DFT (PBEsol) predicts that AgMg2AlO4 (space group I-42m) has a ΘD (elastic) of 447.6 K.

HSE06 hybrid DFT predicts that Sr2NH (space group R3m) has a theoretical energy gap of 2.8 eV.

DFT (PBEsol) gives LaPdZn2Al (space group Imm2) a bulk elastic modulus of 88 GPa.

r2SCAN meta-GGA predicts that InAuO2 (space group P63/mmc) has an atomic volume of 15 Å³/atom.